{"formula": "gaseous Ni(OMe)", "case": "name: methoxonickel", "xc": "binary-encounter-Bethe (BEB) theory on Hartree-Fock orbitals with an ωB97M-V threshold", "remark": "not checked against measurements; Hartree-Fock's electronic state may differ from DFT's", "peak total electron-impact ionization cross section [Å²]": 7.64, "electron energy at the peak of the ionization cross section [eV]": 82}
{"formula": "gaseous La(SiH3)3", "case": "name: tris(silyl)lanthanum", "xc": "binary-encounter-Bethe (BEB) theory on Hartree-Fock orbitals with an ωB97M-V threshold", "remark": "not checked against measurements; Hartree-Fock's electronic state may differ from DFT's", "peak total electron-impact ionization cross section [Å²]": 20.4, "electron energy at the peak of the ionization cross section [eV]": 56}
{"formula": "gaseous MeCH=NH", "case": "name: ethanimine", "xc": "binary-encounter-Bethe (BEB) theory on Hartree-Fock orbitals with an ωB97M-V threshold", "peak total electron-impact ionization cross section [Å²]": 7.17}
{"formula": "gaseous SeS2", "case": "name: selenium disulfide", "xc": "binary-encounter-Bethe (BEB) theory on Hartree-Fock orbitals with an ωB97M-V threshold", "remark": "not checked against measurements; its ionization threshold is unsure; spin-contaminated", "peak total electron-impact ionization cross section [Å²]": 10.9, "electron energy at the peak of the ionization cross section [eV]": 60}
{"formula": "gaseous PdCl2", "case": "name: palladium dichloride", "xc": "binary-encounter-Bethe (BEB) theory on Hartree-Fock orbitals with an ωB97M-V threshold", "remark": "not checked against measurements; Hartree-Fock's electronic state may differ from DFT's", "peak total electron-impact ionization cross section [Å²]": 10.3, "electron energy at the peak of the ionization cross section [eV]": 75}
{"formula": "gaseous Mo(OAc)2", "case": "name: bis(acetato)molybdenum", "xc": "binary-encounter-Bethe (BEB) theory on Hartree-Fock orbitals with an ωB97M-V threshold", "remark": "not checked against measurements; Hartree-Fock's electronic state may differ from DFT's", "peak total electron-impact ionization cross section [Å²]": 18.0, "electron energy at the peak of the ionization cross section [eV]": 89}
{"formula": "gaseous OPh", "case": "name: phenoxyl radical", "xc": "binary-encounter-Bethe (BEB) theory on Hartree-Fock orbitals with an ωB97M-V threshold", "peak total electron-impact ionization cross section [Å²]": 12.7}
{"formula": "gaseous HF", "case": "name: hydrogen fluoride", "xc": "binary-encounter-Bethe (BEB) theory on Hartree-Fock orbitals with an ωB97M-V threshold", "remark": "not checked against measurements", "peak total electron-impact ionization cross section [Å²]": 1.69, "electron energy at the peak of the ionization cross section [eV]": 116}
{"formula": "gaseous Sb(OEt)3", "case": "name: triethoxoantimony", "xc": "binary-encounter-Bethe (BEB) theory on Hartree-Fock orbitals with an ωB97M-V threshold", "remark": "not checked against measurements", "peak total electron-impact ionization cross section [Å²]": 23.7, "electron energy at the peak of the ionization cross section [eV]": 80}
{"formula": "gaseous Si(NHSiMe3)", "case": "name: (trimethylsilylamido)silicon", "xc": "binary-encounter-Bethe (BEB) theory on Hartree-Fock orbitals with an ωB97M-V threshold", "remark": "not checked against measurements", "peak total electron-impact ionization cross section [Å²]": 17.8, "electron energy at the peak of the ionization cross section [eV]": 66}
{"formula": "gaseous Ru(dmpd)", "case": "name: (2,4-dimethylpentadienyl)ruthenium", "xc": "binary-encounter-Bethe (BEB) theory on Hartree-Fock orbitals with an ωB97M-V threshold", "remark": "not checked against measurements; Hartree-Fock's electronic state may differ from DFT's", "peak total electron-impact ionization cross section [Å²]": 23.7, "electron energy at the peak of the ionization cross section [eV]": 72}
{"formula": "gaseous ScS", "case": "name: scandium monosulfide", "xc": "binary-encounter-Bethe (BEB) theory on Hartree-Fock orbitals with an ωB97M-V threshold", "remark": "not checked against measurements; Hartree-Fock's electronic state may differ from DFT's", "peak total electron-impact ionization cross section [Å²]": 9.93, "electron energy at the peak of the ionization cross section [eV]": 48}